WMo3S8 [P-6m2] by HSE06+D3(BJ) -> calculated largest energy gap near the Fermi level 1.393 eV, calculated electronic gap between occupied and empty levels 1.393 eV